DFT results

Compound, Symmetry, System, Method, Remark, Result
elementary step Al(CH₃)₂Cl* → Al(CH₃)₂* + Cl* on IrAl(110) (Al/Ir termination) precovered with 7.8 Cl nm⁻², -, 1.02 nm² surface supercell, harmonic transition-state theory on rev-vdW-DF2, "this method missed its lab check on clean surfaces' barriers; the layer rearranges into a higher form than its reference, and a lower one may exist; no saddle was found on the path; may be too fast, as any rise to the separated fragments isn't counted", "log10 of the reaction probability per collision from the gas (300 °C, if the layer doesn't block it) -23.0"
monoclinic HfO₂(1̄11) with hydroxyl coverages of 2.3 OH/nm² (terminal) and 2.3 OH/nm² (bridging), -, "reaction O-H* + Cu(hfac)(vtms) → O-Cu(vtms)* + Hhfac (first ligand exchange; vtms = vinyltrimethylsilane), surface cell area 1.31 nm²", HSE06-D3(BJ)//r2SCAN+rVV10, r2SCAN+rVV10 missed its lab check on barriers; a higher saddle may lie on the way; a lower path may exist; other bonds change too, activation barrier (from the adsorbed state) 2.00 eV
zincblende boron nitride, -, "Znᵢ, under the most favourable growth conditions for the dopant, Δμ_Zn = 0 eV relative to the elemental phase", r2SCAN with HSE06 band edges, a lower state may be missing; not converged with the cell's size; not checked against measurements, formation energy with Fermi level at valence band top (charge -1) 19.39 eV
rutile tin(IV) oxide, "P4₂/mnm, no. 136", "(Ga(Sn)–In(Sn)) defect complex, charge -1, spin 1/2, about Cs symmetry, nucleus: Sn with 6 O at 2.04 to 2.07 Å, 4.78 Å from the atom with the most spin", r2SCAN on HSE06 geometries, the isotropic part lacks core polarization, isotropic ¹¹⁹Sn hyperfine coupling a 19.8 MHz; axial ¹¹⁹Sn hyperfine coupling b (A∥ = a + 2b) 0.46 MHz